{"compound": "Mo(110) slab with a p(2×1) array of O adatoms in threefold-coordinated hollows (½ monolayer)", "system": "surface Mo atom (bonded to O and 10 Mo, and to N of the adsorbate; 0.9 Å below the adsorbate-free surface's top heavy atom; one of 2 alike) beside reacted Hf(NMe2)4 (split into C6H18HfN3 (on Mo and O) and C2H6N (on Mo)), coverage 0.89 per nm²", "method": "PBEsol ΔSCF on r2SCAN+rVV10 geometries", "remark": "its lab check passed, but had no case like this; other products may be lower", "core-level Mo 3d5/2 binding energy (from the Fermi level, calibrated to one measured line) [eV]": 227.99, "core-level Mo 3d5/2 binding-energy shift (relative to the substrate's own line) [eV]": 0.09}